{"compound": "wurtzite-structured Al0.67Sc0.33N(0001) thin film with boron-terminated ZrB2(0001) top and bottom electrodes shorted together", "system": "8 cation planes thick, ordered alloy with zigzag chains of the rarer cation, AlB2-type ZrB2 strained to fit the film, abrupt single-domain model, at the interface that the polarization points away from", "method": "r2SCAN+rVV10", "remark": "not checked against measurements", "areal density of contacts between scandium in the film and zirconium in the electrode [per nm²]": 3.6, "shortest Sc(film)–Zr(electrode) distance [Å]": 3.56, "average contact length d_avg from scandium in the film to zirconium in the electrode [Å]": 3.56}